[r2SCAN+U] Fr₂PuO₂Cl₄ (space group No. 12): theoretical band gap = 1.78 eV
[HSE06] Na₃LiPb₃O₈ (space group No. 166): theoretical band gap = 2.15 eV
[r2SCAN+U+rVV10] CoMoPoO₆ (space group No. 18): theoretical band gap = 2.29 eV
[HSE06] Li₂CuBr₂Cl (space group No. 36): theoretical band gap = 4.09 eV
[r2SCAN] ScTi₃Fe₈ (space group No. 160): theoretical band gap = 0.00 eV
[HSE06] CrVW₂O₈ (space group No. 65): theoretical band gap = 0.81 eV
[r2SCAN] Na2BeGeAs2 (space group P3m1): theoretical band gap = 1.36 eV
[HSE06] Ga2SnTe (space group I-42d): theoretical band gap = 0.70 eV